Calculated properties

RPBE on rescaled rev-vdW-DF2 geometries run on Sc in place of one Rh atom 0.2 Å below the Al/Rh-terminated RhAl(110) surface (remark: the same calculation in rev-vdW-DF2 missed its lab check on pure metals) finished: E_f(Sc_Rh) with respect to solid Sc and Rh = 0.89 eV, impurity segregation energy, E(this site) − E(same site type 4.3 Å deep) = -1.42 eV
HSE06 ΔSCF on r2SCAN+rVV10 geometries run on hydroxylated monoclinic HfO2(-111), with 2.3 terminal OH and 2.3 bridging OH per nm², P atom (in Cl2P; bonded to 2 Cl, and to O of the surface) of reacted PCl3 (split into Cl2P (on Hf and O) and Cl (on Hf)), coverage 0.76 per nm² (remark: not checked against measurements; other products may be lower) finished: P 2p3/2 chemical shift referenced to the phosphorus atom bonded to 3 Cl in the free PCl3 molecule = -1.90 eV
harmonic transition-state theory on optB88-vdW//rev-vdW-DF2 run on the reaction CHCHCC* → C2H2* + C2* on Si/Ti-terminated C54-TiSi2(131) (axes a < b < c) (remark: the same calculation in rev-vdW-DF2 missed its lab check on barriers) finished: log₁₀ of the forward rate constant kf (s⁻¹) at 200 °C = -4.9, log₁₀ of the forward rate constant kf (s⁻¹) at 300 °C = -1.6, log₁₀ of the forward rate constant kf (s⁻¹) at 400 °C = 0.7, log10 of the backward rate constant in site⁻¹ s⁻¹ at 300 °C and unit coverages = -1.4
HSE06-D3(BJ)//r2SCAN+rVV10 run on Ge(100)-(2×1), with one SH and one H on each dimer, and every SH on the same side of the row, etch step (*Ge)2(*GeH)Ge(SH) + HBr(g) → (*Ge)2GeBr(SH) + *GeH2 (HBr breaking the Ge-Ge dimer bond), at a site where one Ge atom starts bonded to S at 2.26, Ge at 2.45, Ge at 2.46, Ge at 2.50 Å, 1.28 nm² cell (remark: r2SCAN+rVV10 missed its lab check on barriers; a lower path may exist) finished: activation energy from the adsorbed state = 1.31 eV, ETS − E_separated reactants = 0.91 eV, reverse activation barrier, Ea,rev = 1.03 eV
ωB97M-V without VV10//ωB97X-D3(BJ) run on gaseous RhCp(CO)(thf), name: carbonyl(cyclopentadienyl)(tetrahydrofuran)rhodium (remark: not checked against measurements) finished: electronic contribution to the mean static polarizability = 22.8 Å3
r²SCAN run on intermetallic IrAl in Pm-3m, no. 221, Pd diffusion via vacancies, substitutional on the Al site, paired with V_Al (remark: this method missed its lab check; the ideal crystal is unstable in this method; may not be converged with the cell's size) finished: activation energy of diffusion at a fixed vacancy concentration = 3.62 eV
TASK run on Si DB backed by three N atoms near the GaN(1-100)/Si3N4 interface, at a depth of 4.5 Å in amorphous Si3N4 from interface 1 (remark: one site in one model; the same calculation in HSE06 missed its lab check) finished: E(+1/-1) − EV, with EV of GaN = 2.93 eV
LAK on r2SCAN geometries run on amorphous oxide of Ga and Zn in the atomic ratio 1:1, O atom (bonded to 2 Ga and 1 Zn at 1.85 to 1.96 Å), melt-quench model no. 4, without defects (remark: such values missed their lab check; a learned potential made the glass) finished: ¹⁷O quadrupolar coupling constant C_Q = 5.42 MHz
CCSD(T)//ωB97X-D3(BJ) run on the gas-phase ion-pair formation e⁻ + AlMe2(dmae) → AlMe(dmae)⁺ + CH3⁻ + e⁻, dmae: 2-dimethylaminoethoxo (remark: not checked against measurements) finished: 0 K thermochemical threshold energy = 8.54 eV
LDA run on WS2, 6 layers, stacking sequence AbA/BcB/CaC/AbA/CaC/BcB, sites labeled bottom to top, uppercase for anions and lowercase for cations (remark: not checked against measurements) finished: electrostatic potential offset of layer 2 relative to layer 1 (averaged over each layer's atoms, layers labelled from the bottom) = -67.1 mV, electrostatic potential offset of layer 3 relative to layer 2 (averaged over each layer's atoms, layers labelled from the bottom) = -79.0 mV, electrostatic potential offset of layer 4 relative to layer 3 (averaged over each layer's atoms, layers labelled from the bottom) = -77.5 mV, electrostatic potential offset of layer 5 relative to layer 4 (averaged over each layer's atoms, layers labelled from the bottom) = 77.8 mV, electrostatic potential offset of layer 6 relative to layer 5 (averaged over each layer's atoms, layers labelled from the bottom) = 67.1 mV
HSE06 on r2SCAN+rVV10 geometries run on Zr-site-substituted SrZrO3 in the perovskite structure (6 Sn per 8 f.u.), single SQS, relaxed to zero stress (remark: not checked against measurements) finished: ΔEf w.r.t. 0.25 SrZrO3 + 0.75 SrSnO3 (both perovskite) = -27.4 meV per formula unit
LC-ωPBE-D3(BJ)/SMD//B3LYP-D4 run on Ge–O bond rupture on acid hydrolysis of Ge(OH)3-OH with H3O⁺ in aqueous medium, extra explicit waters: 3, etchant: 1 M, mechanism: associative (remark: this method missed its lab check; the change with temperature is unreliable; probably too high, as the hydronium must stay beside the bond) finished: log10 of the Eyring rate constant per bond (s⁻¹) at 80 °C and 1 M etchant = 3.6, log10 of the Eyring rate constant per bond (s⁻¹) at 160 °C and 1 M etchant = 3.4
r2SCAN on r2SCAN+rVV10 geometries run on hydroxylated bixbyite In2O3(111) surface with 3.4 bridging OH groups per nm², C atom (in C2H5O; bonded to 2 H, O and C) of the adsorbed product of the step OH* + EtOH → OEt* + H2O, at a coverage of 0.56/nm² (remark: the product may have lower forms) finished: ground-state QTAIM charge of C = 0.62 e, Bader charge of C with the core hole (hole charge included) = -0.53 e, screening electrons gained by the adsorbate with the core hole (Bader count, which overstates charge transfer) = 0.19
transition-state theory on r2SCAN+rVV10 run on α-cristobalite SiO2(101) slab with 4.9 single Si–OH groups per square nanometer of surface, reaction O-Si(OEt)3* + NH2 → O-Si(OEt)2(OCHMe)* + NH3 (hydrogen abstraction by a radical; following O-H* + Si(OEt)4 → O-Si(OEt)3* + EtOH; the grafted Si is bonded to one O of the surface), 1.63 nm² supercell (remark: not checked against measurements; depends by tenths of an eV on whether the radical is hydrogen-bonded; depends on whether the radical takes a hydrogen bond) finished: log10(r/s⁻¹) per free site from the gas at 1 Torr and 100 °C = 3.1, log10(r/s⁻¹) per free site from the gas at 1 Torr and 200 °C = 3.1, log10(r/s⁻¹) per free site from the gas at 1 Torr and 300 °C = 3.1, log10(r/s⁻¹) per free site from the gas at 1 Torr and 400 °C = 3.2, log10 of the rate constant (s⁻¹) for reaction from the adsorbed state at 100 °C = 9.6
r²SCAN run on Ti2CN in I4_1/amd, no. 141, chlorine trapped by the titanium vacancy, 5 Ti, 4 C and 5 N around Cl, host C not on ideal lattice positions (remark: rough, from a coarse k-mesh) finished: relaxation volume = 9.5 Å3
ωB97M-V//r2SCAN+rVV10 run on clean monoclinic ZrO2(-111) substrate after SiBr4 adsorption, coverage 0.75 per nm², reacted: split into SiBr3 (on O and Zr) and Br (on Zr), 1 Br-Si bond opened (remark: not checked against measurements; other products may be lower) finished: energy of reactive adsorption from the gas phase, negative for exothermic adsorption = -3.34 eV
DD-PBE0 on HSE06 geometries run on wurtzite ZnO in P63mc, N on O's site next to S on O's site, charge 0, spin 1/2, about Cs symmetry, nucleus: Zn with 1 N at 1.97 Å and 3 O at 2.00 Å, 1.97 Å from the atom with the most spin (remark: the isotropic part lacks core polarization) finished: ⁶⁷Zn Fermi contact parameter a = -15.2 MHz, Zn-67 anisotropic HFCC A_dip (A∥ = A_iso + 2A_dip) = 2.71 MHz
HSE run on 2H-AlN, H–Zr complex (H_i–Zr_Al), charge -1, spin 1/2, about Cs symmetry, nucleus: Zr with 1 H at 1.85 Å and 5 N at 2.09 to 2.81 Å, part of the defect and with the most spin (remark: not checked against measurements) finished: quadrupolar coupling constant of ⁹¹Zr = 63.2 MHz, nuclear quadrupole coupling asymmetry η = 0.55
PBEsol ΔSCF on r2SCAN+rVV10 geometries run on Ru(0001), with a full layer of H in fcc hollows, C atom (bonded to 2 H, N and C; one of 4 alike) of intact adsorbed SiH2(NEt2)2, coverage 0.63 per nm² (remark: its lab check passed, but had no case like this; at best metastable, as a reacted form is lower) finished: binding energy of the C 1s photoemission line (zero at the Fermi level, calibrated using one measured line) = 285.48 eV
DLPNO-CCSD(T)/CBS//B3LYP-D4 plus ωB97M-V/SMD solvation run on aqueous-phase H2O + SiH3-SiH3 step cleaving the Si-Si bond (cluster representation of silicon), no further explicit waters, etchant at 1 mol/L, direct path with no adduct (remark: this method missed its lab check) finished: effective activation Gibbs energy at 25 °C (maximum rise above the lowest preceding minimum, reactants included) = 186.3 kJ mol⁻¹, log10 k (Eyring, per bond, k in s⁻¹, 25 °C, pure water) = -19.8
GGA-PBEsol run on bare W(110), band of the symmetric C-H stretch of CH3 bonded to C (2 modes per cell) at the reacting site after the step Ru(dmbd)(CO)3 → Ru(dmbd)(CO)2* + CO* (dmbd = 2,3-dimethylbutadiene), 1.1 nm² cell (remark: such values missed their lab check in r2SCAN+rVV10; the product may have lower forms) finished: intensity-weighted band center in the harmonic approximation = 2927 cm^-1
HSE06 on r2SCAN geometries run on amorphous indium gallium zinc oxide with an atomic ratio of In:Ga:Zn = 1:2:1, In atom (with a share of the trapped electrons; neighbours O at 2.10, 2.10, 2.44 and 2.47 Å; nearest metal Ga at 2.66 Å; 1.86 Å from the defect) at an O vacancy (charge 0; the missing O was bonded to 1 In and 2 Ga; nearest metals Ga at 1.6 Å, In at 1.9 Å, Ga at 2.4 Å, Zn at 2.8 Å and In at 3.6 Å) (remark: such values missed their lab check, which had only other elements; a learned potential made the glass) finished: ¹¹⁵In C_Q = 361 MHz, asymmetry parameter of the nuclear quadrupole interaction = 0.82
harmonic transition-state theory on RPBE//rev-vdW-DF2 run on reaction MoCl4* + SiCl3* → MoCl3* + SiCl4* on tetragonal MoSi2(110) with a mixed Mo/Si termination finished: log10 of the forward rate constant in s⁻¹ at 200 °C, per site at unit coverages = 2.3, log10 of the forward rate constant in s⁻¹ at 300 °C, per site at unit coverages = 4.2, log10 of the forward rate constant in s⁻¹ at 400 °C, per site at unit coverages = 5.6, log10 of the backward rate constant in site⁻¹ s⁻¹ at 300 °C and unit coverages = 9.5
r2SCAN-D4/SMD//B3LYP-D4 with no outer waters and a literature proton hydration energy run on the aqueous equilibrium [Pt(C3H4N2)(H2O)3]²⁺ ⇌ [Pt(C3H4N2)(OH)(H2O)2]⁺ + H⁺, ligand, in any protonation state: imidazole (remark: the same calculation in ωB97M-V/SMD missed its lab check; the method's mean absolute error on like measurements is 4.0 log units) finished: acid ionization constant (pK_a) at 25 °C = -2.2
LDA run on rock salt ZnO with Mn on 33.3% of the cation sites, stress-free, one quasi-random Zn32Mn16O48 cell (remark: the same calculation in HSE06 missed its lab check; a structure has almost no gap, so the k-mesh may be too coarse) finished: calculated bandgap (counting any defect levels) = 0.00 eV
ωB97M-V//ωB97X-D3(BJ) run on the gas-phase dissociative electron attachment e⁻ + Ta(CH2SiMe3)Cl4 → TaCl4 + CH2SiMe3⁻ (remark: not checked against measurements) finished: 0 K thermochemical threshold energy = 1.68 eV
r²SCAN run on Al3Sc in Pm-3m, L12 structure, under a constant hydrostatic pressure of 8 GPa, in shear on (111) along [11-2], other stresses relaxed, stress and strain counted from the hydrostatic state finished: relative volume change at 1.4% shear strain = 0.0 %, relative volume change at 3.5% shear strain = 0.1 %, relative volume change at 7% shear strain = 0.2 %, relative volume change at 10.5% shear strain = 0.5 %, relative volume change at 14% shear strain = 0.9 %, relative volume change at 17.5% shear strain = 1.5 %
ωB97M-V/C-PCM//B3LYP-D4 run on aqueous InCl2(H2O)-NHIn(OH)2(H2O) + F⁻ reaction (In–N cleavage, InN cluster model), pathway with the entering group first bound to the metal, at 1 M etchant with 3 more explicit waters (remark: this method missed its lab check; the metal has fewer neighbors than in many solids, so may react far more easily than its film; the metal may hold too few waters; ωB97M-V's barriers on metals are below measured ones; forms with a further bridge, which can be much lower, were left out) finished: effective activation Gibbs energy at 25 °C (maximum rise above the lowest preceding minimum, reactants included) = 73.1 kJ mol⁻¹, log10 of the Eyring rate constant per bond (s⁻¹) at 25 °C and 1 M etchant = 0.0
r²SCAN run on gallium antimonide (GaSb) in F-43m, no. 216, under (110)[1-10] shear, all other stress components relaxed (remark: this method missed its lab check) finished: ideal shear strength (first maximum of the true stress) = 4.56 GPa, theoretical shear strength normalised by the shear modulus = 0.186
r²SCAN run on InN in P63mc, wurtzite structure, in tension along [10-10], other stresses relaxed finished: Cauchy stress at 15% tensile strain = 22.5 GPa, Cauchy stress at 16.2% tensile strain = 23.3 GPa, Cauchy stress at 16.9% tensile strain = 23.6 GPa, Cauchy stress at 17.2% tensile strain = 23.2 GPa
HSE06 on r2SCAN+rVV10 geometries run on perovskite-phase BaTiO3 with Bi occupying 2 of the Ba sites and Sc occupying 2 of the Ti sites in 8 formula units, single SQS, relaxed to zero stress (remark: not checked against measurements) finished: ΔEf w.r.t. 0.75 BaTiO3 + 0.25 BiScO3 (both perovskite) = 5.2 meV per formula unit
rev-vdW-DF2 run on Si3H8 adsorbed on Si-terminated IrSi(011) (axes b < a < c) precovered with 4.4 PF3 per nm², surface cell area 1.57 nm² finished: max. Si-H bond length (adsorbate) = 1.50 Å, internal Si-Si bond length of the adsorbate = 2.35 Å